## TiPt$_2$ (010) surface (space group Immm), t$_{film}$ = 11.3 Å
vdW-DF-cx results
density of states N(E) averaged over approximately E$_F$ ± 0.2 eV: 0.886 states/eV per atom

## VPd$_5$ (100) surface (space group Cmmm), t$_{film}$ = 3.8 Å
optPBE-vdW results
magnetic moment: 0.17 μ_B/atom

## YBiO$_3$ (space group C2/c), As-on-Bi substitution, substitution level 1/8
SevenNet-l3i5 (machine-learned potential) results
substitutional energy: -0.08 eV

## geikielite (MgTiO3) (space group R-3), Ru substituting for Mg, 1 in 8
MS1 results
remark: doubtful: it includes the strain energy of another functional's geometry
substitutional energy: 5.34 eV

## ordered InTe$_{0.375}$Se$_{0.5}$S$_{0.125}$ (space group P3m1), neutral Te vacancy (site 3 of 3), supercell of 48 atoms
rVV10 results
calculated maximum bandgap in the neighbourhood of the Fermi energy: 0.238 eV
calculated energy gap between occupied and unoccupied states: 0.238 eV

## Au3Ag4 (space group C2/m)
EAM (force field) results
volume per atom: 17.3 A^3/atom

## Ba4Mg3Zn (space group P4/mmm), In substituting for Zn, 1 in 4
r²SCAN results
density of states N(E) averaged over approximately E$_F$ ± 0.4 eV: 0.886 states/eV per atom

## CoPS (100) surface (space group Pca2$_1$), t$_{film}$ = 5.3 Å
GGA-PBEsol results
avg. NN distance r$_{NN}$: 2.106 Å
slab thickness d between the centres of the outermost atoms: 3.830 Å
smallest interatomic separation: 2.066 Å

## HfRh4Zn2Si (space group P4/mmm), Ga substituting for Si, 1 in 4
r²SCAN+D3(BJ) results
substitutional energy: 0.09 eV

## A15 Nb$_3$Ir
HSE results
density of states N(E) averaged over approximately E$_F$ ± 0.4 eV: 0.463 states/eV per atom

## Ag$_{17}$Cu$_3$ (space group P1), Li-on-Ag substitution (site 13 of 17), substitution level 1/34
LDA results
remark: doubtful: it includes the strain energy of another functional's geometry
substitutional energy: -0.64 eV

## Sc$_3$Cu (010) surface (space group Immm), t$_{film}$ = 4.8 Å
vdW-DF2 results
remark: doubtful: it includes the strain energy of another functional's geometry
surface energy: 0.98 J m-2